DFT results

Crystal; Symmetry; Case; Method; Remark; Result
monoclinic hafnium(IV) oxide; P2₁/c; Nb–Sr defect pair (Nb_{Hf}–Sr_{Hf}), charge -2, spin 1/2, about C1 symmetry, nucleus: O with 3 Hf at 2.06 to 2.31 Å and 1 Nb at 2.32 Å, 2.32 Å from the atom with the most spin; PBEsol on HSE06 geometries; -; "¹⁷O A_iso 0.06 MHz; ¹⁷O anisotropic hfi parameter (A∥ − a)/2 -2.96 MHz; net unpaired spin inside the atomic Voronoi polyhedron 0.031 electrons"
ordered Hf₀.₅Zr₀.₅O₂; Pc; Al–Sc defect pair (Al_{Hf}–Sc_{Hf}), polar orthorhombic phase, Hf and Zr in alternate (001) planes, charge -1, spin 1/2, about C1 symmetry, nucleus: O with 1 Sc at 2.04 Å, 1 Zr at 2.11 Å and 1 Hf at 2.16 Å, 2.81 Å from the atom with the most spin; PBEsol on HSE06 geometries; this charge is never the stable one; "¹⁷O A_iso -6.04 MHz; ¹⁷O anisotropic hfi parameter (A∥ − a)/2 -9.20 MHz; eQV_zz/h at the ¹⁷O nucleus 1.30 MHz; net unpaired spin inside the atomic Voronoi polyhedron 0.058 electrons"
monoclinic zirconium(IV) oxide; -; vanadium substituting for Zr, charge 0, spin 1/2, about C1 symmetry, nucleus: O with 3 Zr at 2.07 to 2.17 Å, 2.69 Å from the atom with the most spin; DD-PBE0 on HSE06 geometries; -; "¹⁷O A_iso -5.05 MHz; ¹⁷O anisotropic hfi parameter (A∥ − a)/2 -1.32 MHz; eQV_zz/h at the ¹⁷O nucleus 1.65 MHz; net unpaired spin inside the atomic Voronoi polyhedron 0.006 electrons"
alpha-aluminum(III) oxide; R3̄c; Si–Zr defect pair (Si_{Al}–Zr_{Al}), charge -1, spin 1/2, about C1 symmetry, nucleus: O with 4 Al at 1.88 to 1.97 Å, 3.42 Å from the atom with the most spin; r2SCAN on HSE06 geometries; "this charge is never the stable one; in a test radical the isotropic part was over 25% off the all-electron value"; "¹⁷O A_iso -24.2 MHz; ¹⁷O anisotropic hfi parameter (A∥ − a)/2 -1.80 MHz"
hexagonal lanthanum sesquioxide; P3̄m1; Ge–Ge defect pair (Ge_{La}–Ge_{La}), charge -1, spin 1/2, about C1 symmetry, nucleus: O with 1 Ge at 1.82 Å and 3 La at 2.51 to 2.74 Å, 1.82 Å from the atom with the most spin; r2SCAN on HSE06 geometries; "this charge is never the stable one; in a test radical the isotropic part was over 25% off the all-electron value"; "¹⁷O A_iso -55.4 MHz; ¹⁷O anisotropic hfi parameter (A∥ − a)/2 -18.2 MHz"
rock-salt magnesium monoxide; -; B–vacancy defect pair (B_{Mg}–Vac_{O}), charge +2, spin 1/2, about Cs symmetry, nucleus: O with 6 Mg at 2.08 to 2.13 Å, 3.67 Å from the atom with the most spin; PBEsol on HSE06 geometries; -; "¹⁷O A_iso -15.4 MHz; ¹⁷O anisotropic hfi parameter (A∥ − a)/2 -2.40 MHz; eQV_zz/h at the ¹⁷O nucleus -0.60 MHz; net unpaired spin inside the atomic Voronoi polyhedron 0.017 electrons"
zircon-type hafnium(IV) silicate; -; B–Si defect pair (B_{Si}–Si_{Hf}), charge 0, spin 1/2, about C1 symmetry, nucleus: O with 2 Si at 1.67 to 1.86 Å and 1 Hf at 2.24 Å, 2.48 Å from the atom with the most spin; HSE06; a lower, rearranged state exists; "¹⁷O A_iso -12.7 MHz; ¹⁷O anisotropic hfi parameter (A∥ − a)/2 -6.73 MHz; eQV_zz/h at the ¹⁷O nucleus 4.46 MHz; electric field gradient asymmetry parameter 0.73; net unpaired spin inside the atomic Voronoi polyhedron 0.036 electrons; s contribution to the site's PAW-sphere spin magnetisation 0.002 electrons"
zirconium(IV) silicate; I4₁/amd; La–vacancy defect pair (La_{Zr}–Vac_{O}), charge 0, spin 1/2, about Cs symmetry, nucleus: O with 1 Si at 1.63 Å and 2 Zr at 2.13 to 2.34 Å, 3.3 Å from the atom with the most spin, mean of 2 alike; HSE06; this charge is never the stable one; "¹⁷O A_iso -4.09 MHz; ¹⁷O anisotropic hfi parameter (A∥ − a)/2 -1.75 MHz; net unpaired spin inside the atomic Voronoi polyhedron 0.021 electrons; s contribution to the site's PAW-sphere spin magnetisation 0.001 electrons; PAW-sphere p spin population of the atom 0.007 electrons"
α-quartz SiO2; P3221; N on O's site next to interstitial Li, charge +1, spin 1/2, about C1 symmetry, nucleus: O with 2 Si at 1.61 to 1.62 Å, 2.65 Å from the atom with the most spin; PBEsol on HSE06 geometries; -; "¹⁷O A_iso -9.24 MHz; ¹⁷O anisotropic hfi parameter (A∥ − a)/2 -6.91 MHz; eQV_zz/h at the ¹⁷O nucleus -4.85 MHz; net unpaired spin inside the atomic Voronoi polyhedron 0.040 electrons"
tetragonal SrTiO3; I4/mcm; Mo on Ti's site, charge +1, spin 1/2, about C1 symmetry, nucleus: O with 1 Mo at 1.96 Å, 1 Ti at 1.99 Å and 2 Sr at 2.70 to 2.72 Å, 1.96 Å from the atom with the most spin; HSE06; some of the distortion may be the host's own; "¹⁷O A_iso -0.70 MHz; ¹⁷O anisotropic hfi parameter (A∥ − a)/2 -8.60 MHz; eQV_zz/h at the ¹⁷O nucleus -1.98 MHz; electric field gradient asymmetry parameter 0.57; net unpaired spin inside the atomic Voronoi polyhedron 0.058 electrons; PAW-sphere p spin population of the atom 0.031 electrons"
rutile germanium(IV) oxide; -; Ag substituting for Ge (Ag_{Ge}), charge 0, spin 1/2, about D2h symmetry, nucleus: O with 3 Ge at 1.86 to 1.89 Å, 4.38 Å from the atom with the most spin, mean of 2 alike; DD-PBE0 on HSE06 geometries; -; "¹⁷O A_iso -13.3 MHz; ¹⁷O anisotropic hfi parameter (A∥ − a)/2 -4.01 MHz; eQV_zz/h at the ¹⁷O nucleus 7.86 MHz; net unpaired spin inside the atomic Voronoi polyhedron 0.022 electrons"